DFT results

Si(111), with one H on each top Si atom, etch step (*Si)GeHF2 → *SiH + GeF2(g) (GeF2 leaving), 1.15 nm² cell; r2SCAN+rVV10; bond length of the newly formed Si–H bond in the product state: 1.50 Å
(101) surface of α-cristobalite SiO2 with 4.9 F/nm², etch step (*O)2SiF2 + H(g) → (*O)SiHF2 + *O• (H• breaking the Si-O back bond, from the Si side; once the site has reacted with 1 HF), surface unit cell of 1.63 nm²; r2SCAN+rVV10 (remark: other bonds change too); bond length of the newly formed Si–H bond in the product state: 1.46 Å